Computed values

Crystal & Space group & Functional & Mean atomic volume [Å^3/atom] \\
\hline
WMoRu$_6$ & P$\bar{6}$m2, No. 187 & PET-OMAD-S (machine-learned potential) & 13.8 \\
Li$_2$Zn$_2$InSb & R3m, No. 160 & DFT (LDA) & 19.1 \\
KNiTlF$_6$ & Imma, No. 74 & PBE+U & 18.1 \\
ScNbC$_2$ & P4/mmm, No. 123 & DFT-r2SCAN & 11.7 \\